DFT results

Within r²SCAN on HSE06 geometries, antisite silicon on the carbon sublattice neighboring a vanadium atom occupying a silicon lattice site in 4H-SiC (4H, q = -1, S = 1, kk configuration (quasi-cubic C and Si sites), C3v symmetry) is found to have a spin population summed over all C atoms of 0.17 electrons, a spin population summed over all Si atoms of 0.23 electrons and a spin population summed over all V atoms of 1.61 electrons.
Ag migration by the vacancy mechanism in AuAl2 [Fm-3m] (on Al's site, paired with a vacancy of Al, rich limits set by the pure elements or spontaneous vacancies, ignoring other compounds) was studied in optB86b-vdW on r²SCAN geometries (remark: the same calculation in r2SCAN missed its lab check; diffusion in real samples may be far faster), where its activation energy of diffusion with equilibrium vacancies, Au-rich equals 1.90 eV and its activation energy of diffusion with equilibrium vacancies, Al-rich equals 2.56 eV.
the cluster-model (Si10, H-capped, (100)-like) edge Si(OH)F-Si bond under oxidation by peracetic acid (PAA) with HF in aqueous solution (3 further explicit H2O molecules, [etchant] 1 M, preassociated, alternative path, multistep oxidation pathway) was studied in ωB97M-V/C-PCM//B3LYP-D4 (remark: this method missed its lab check), where its largest free energy barrier at 25 °C measured from the reactants or any preceding minimum equals 78.5 kJ/mol.
Within DD-PBE0 on HSE06 geometries, the cadmium–magnesium complex (Cd_Ga–Mg_Ga) in cubic GaP (charge state -1, total spin 1/2, point group approx. Cs) is found to have a spin population summed over all Cd atoms of 0.04 electrons, a spin population summed over all Ga atoms of 0.06 electrons, a spin population summed over all Mg atoms of 0.03 electrons and a spin population summed over all P atoms of 0.88 electrons.
Si on Hf's site next to a vacancy of O in monoclinic HfO2 [P21/c] (on the O site with 3 Hf neighbours at a mean 2.08 Å, net spin 1 μB at charge +1 and 0 μB at charge 0, in a metastable form at charge +1) was studied in HISS (remark: one charge is never the lowest (negative U); such barriers missed their lab check, and real ones can be far lower), where its ΔE_b for electron capture, q = +1 (classical, from potential energy curves along the configuration coordinate) equals 0.15 eV and its Marcus electron-capture barrier, q = +1 equals 0.12 eV.
interstitial O atom in the vicinity of the a-Al2O3/a-InGaZnO4 interface (3.0 Å from interface 2 on the amorphous InGaZnO4 side, bonds to 1 In, 1 O, 1 Zn in charge state 0 and to 1 Al, 2 In, 1 Zn in charge state -2) was studied in HISS (remark: one site in one model; includes a wider rearrangement of the stack; not converged with the cell's size; its depth differs with its charge; the same calculation in HSE06 missed its lab check), where its E_t − E_v (0/-2), a-InGaZnO4 equals 2.01 eV.
Within r²SCAN + T-matrix and Boltzmann transport, a gadolinium atom occupying a zinc lattice site (Gd_Zn) in GaInZnO4 [R3m] (ordered host, defect charge +1, carrier scattering of phonons omitted, direction-averaged) (remark: this method missed its lab check on dopants that give free carriers; the defect's scattering is probably a little low; the real, disordered material conducts heat much less well) is found to have a k_L (300 K, defect conc. 1e17 cm⁻³) of 24.0 W m-1 K-1, a phonon thermal conductivity at room temperature and a defect density of 1 × 10¹⁸ cm⁻³ of 23.7 W m-1 K-1, a phonon contribution to the thermal conductivity at room temperature with 1 × 10¹⁹ defects per cm³ of 22.0 W m-1 K-1, a κ_latt(300 K) at a defect concentration of 1×10²⁰ cm⁻³ of 16.0 W m-1 K-1 and a lattice thermal conductivity at room temperature for a defect concentration of 1 × 10²¹ cm⁻³ of 8.09 W m-1 K-1.
GaAlAs2 (P-4m2) doped with silicon to 6.8×10²⁰ cm⁻³ (6.25% of the aluminum sites) (ordered-alloy model without spin-orbit coupling, periodic arrangement of neutral dopant atoms, undoped bulk r2SCAN cell dimensions) was studied in TASK on r²SCAN geometries (remark: the same calculation in HSE06 missed its lab check), where its electron optical mass parallel to c for the rigid-band host at equal carrier concentration equals 0.379 m0 and its basal-plane (⊥ c) electron conductivity mass of the pristine host under equivalent rigid-band n-type doping equals 0.320 m0.
solid Pt(C11H21N2)(allyl) (C11H21N2 has SMILES CC(=CC(C)=NC(C)C)[N-]C(C)C) (molecular crystal, space group P21/c, 4 formula units per primitive cell, hypothetical packing copied from the Pd analogue) was studied in r²SCAN-D4//rev-vdW-DF2 (remark: the same calculation in rev-vdW-DF2 missed its lab check on differences between like compounds), where its electronic energy change on sublimation (no vibrational terms) equals 111.2 kJ/mol, its subl. enthalpy (298 K, ΔE_static − 2RT approximation) equals 106.3 kJ/mol and its DFT-D4 dispersion term in the electronic sublimation energy equals 72.9 kJ/mol.
Mo on Ge's site in rutile GeO2 [P42/mnm] (charge 0, spin 1, about D2h symmetry) was studied in HSE06, where its spin population summed over all Ge atoms equals 0.07 electrons, its spin population summed over all Mo atoms equals 1.57 electrons and its spin population summed over all O atoms equals 0.36 electrons.
Within rev-vdW-DF2, Zr(CH3)2(ads) → Zr(CH3)(ads) + CH3(ads) on Al-terminated ZrAl3-type ZrAl3(110) (remark: the saddle has no imaginary mode on a rigid slab) is found to have a length of the breaking Zr-C bond in the transition state of 4.20 Å, a net Bader charge of the adsorbate at the transition state of -0.11 e and a ZPE correction to E_a,fwd of -0.04 eV.
Within r²SCAN, an iridium interstitial (Ir_i) in alpha-quartz SiO2 [P3221] (in the q = +3 charge state) (remark: such values missed their lab check; the frozen core may make Si's shifts 10 to 20% too large) is found to have an initial-state Si 2p core-level binding energy shift relative to the pristine crystal, averaged over 2 atoms at 2.8 Å from the defect center (lower value of 2 inequivalent site types at that distance) of 3.39 eV, a silicon 2p initial-state chemical shift in binding energy, referenced to the perfect lattice and averaged over the 2 atoms in the higher-valued of 2 distinct sets lying 2.8 Å from the centre of the defect of 3.52 eV and an initial-state Si 2p core-level binding-energy shift relative to the perfect crystal, averaged over 2 atoms 3.5 Å from the defect center of 2.77 eV.